{"compound": "an O vacancy with added N near the interface of amorphous SiO2 on amorphous InGaZnO4", "system": "0.3 Å into the amorphous SiO2 from interface 1", "method": "DFT (r2SCAN)", "remark": "one site in one model; includes a wider rearrangement of the stack; the same calculation in HSE06 missed its lab check", "+3/+1 trap level above the valence band edge of amorphous InGaZnO4 [eV]": 0.81, "+1/-1 trap level above the valence band edge of amorphous InGaZnO4 [eV]": 1.18}
{"compound": "near-interfacial O_i defect in an a-Al2O3/a-InGaZnO4 stack", "system": "z = 1.5 Å into a-InGaZnO4 (z = 0 at interface 1), nearest bonded atoms 1 O at q = +2, 1 Al and 1 Ga at q = -2", "method": "TASK", "remark": "one site in one model; one charge is only metastable; includes a wider rearrangement of the stack; the defect moves or rebonds away from this site; not converged with the cell's size; its depth differs with its charge; the same calculation in HSE06 missed its lab check", "-1/-2 trap level above the valence band edge of amorphous InGaZnO4 [eV]": -1.16}